Computed values

| formula | space group | method | result |
|---|---|---|---|
| Ba5YO6 | C2/m | phonons alone in r2SCAN, at 300 K | conduction-electron mean free path at 300 K calculated with r2SCAN plus any correction for spin-orbit interaction 7.5 nm; phonon-limited electrical resistivity at 300 K (r2SCAN, including any spin-orbit correction) 57.92 μΩ-cm |
| Al12InMg16 | I-43m | phonons alone in r2SCAN, at 300 K | conduction-electron mean free path at 300 K calculated with r2SCAN plus any correction for spin-orbit interaction 14.0 nm; phonon-limited electrical resistivity at 300 K 16.06 μΩ-cm |
| Sc5Zr3N8 | R-3m | phonons alone in r2SCAN, at 300 K | conduction-electron mean free path at 300 K calculated with r2SCAN plus any correction for spin-orbit interaction 11.3 nm; phonon-limited electrical resistivity at 300 K (r2SCAN, including any spin-orbit correction) 11.79 μΩ-cm |
| Sc6Se5 | C2/m | phonons alone in r2SCAN, at 300 K | conduction-electron mean free path at 300 K calculated with r2SCAN plus any correction for spin-orbit interaction 2.9 nm; phonon-limited electrical resistivity at 300 K (r2SCAN, including any spin-orbit correction) 113.30 μΩ-cm |